First-principles data

| formula | symmetry | system | theory | result |
|---|---|---|---|---|
| BeHg2Te3 | No. 156 | - | DFT (r2SCAN) | density 7.067 g/cc; average nearest-neighbour interatomic distance 2.640 Å; lattice parameter along the a axis 4.424 Å; c lattice constant 10.99 Å; mean Hg-site bond distance (CN = 4) 2.801 Å |
| pyrite-type SiN2 | - | (001) plane strained biaxially by +1.2% | DFT (r2SCAN) | density 4.175 g/cc; average nearest-neighbour interatomic distance 1.614 Å; minimum first-shell distance around N 1.478 Å; maximum first-shell N–neighbour separation r_max 1.478 Å; out-of-plane strain normal to (001) -0.427 % |
| W3GeSi2 | No. 123 | - | DFT (r2SCAN) | density 13.10 g/cc; average nearest-neighbour interatomic distance 2.640 Å; lattice parameter along the a axis 3.066 Å; c lattice constant 9.177 Å; d_avg (W site to first-shell neighbours) 2.796 Å |
| Hg2Mg4SeTe5 | No. 156 | - | DFT (r2SCAN) | density 5.052 g/cc; average nearest-neighbour interatomic distance 2.756 Å; lattice parameter along the a axis 4.556 Å; c lattice constant 22.22 Å; mean Mg-site bond distance (CN = 4) 2.779 Å |
| CsInSe2 | No. 15 | - | DFT (r2SCAN) | density 4.376 g/cc; average nearest-neighbour interatomic distance 2.900 Å; lattice parameter along the a axis 8.297 Å; lattice parameter b 12.42 Å; c lattice constant 6.661 Å; β (conventional cell) 116.3 ° |
| YGaO2Se | No. 99 | - | DFT (r2SCAN) | density 5.476 g/cc; average nearest-neighbour interatomic distance 2.124 Å; lattice parameter along the a axis 3.764 Å; c lattice constant 5.771 Å; d_avg (Se site to first-shell neighbours) 2.364 Å |
| Hf2TaIr | No. 123 | - | DFT (r2SCAN) | density 16.34 g/cc; average nearest-neighbour interatomic distance 2.859 Å; lattice parameter along the a axis 3.269 Å; c lattice constant 6.944 Å; mean Ir-site bond distance (CN = 8) 2.826 Å |
| SnCdSe2 | No. 59 | - | r2SCAN+rVV10 | density 5.666 g/cc; average nearest-neighbour interatomic distance 2.693 Å; lattice parameter along the a axis 4.325 Å; lattice parameter b 4.355 Å; c lattice constant 12.11 Å; mean Cd-site bond distance (CN = 4) 2.711 Å |
| Mg4ZnS2Te3 | No. 44 | - | DFT (r2SCAN) | density 3.621 g/cc; average nearest-neighbour interatomic distance 2.525 Å; lattice parameter along the a axis 4.304 Å; lattice parameter b 21.51 Å; c lattice constant 6.037 Å; mean nearest-neighbour (NN) distance of tellurium for a coordination number of 4 2.753 Å |
| Pd2InCu3 | No. 123 | - | DFT (r2SCAN) | density 10.08 g/cc; average nearest-neighbour interatomic distance 2.629 Å; lattice parameter along the a axis 3.198 Å; c lattice constant 8.351 Å; mean In-site bond distance (CN = 14) 2.875 Å |
| NaKZnS2 | No. 156 | - | hybrid DFT (HSE06) | density 2.593 g/cc; average nearest-neighbour interatomic distance 2.643 Å; lattice parameter along the a axis 4.736 Å; c lattice constant 6.317 Å; mean K-site bond distance (CN = 7) 3.035 Å |
| In4SbN3 | No. 215 | - | DFT-PBEsol | density 6.674 g/cc; average nearest-neighbour interatomic distance 2.292 Å; lattice parameter along the a axis 5.372 Å; mean nearest-neighbour (NN) distance of antimony for a coordination number of 4 2.630 Å; mean nearest-neighbour (NN) distance of nitrogen for a coordination number of 4 2.243 Å |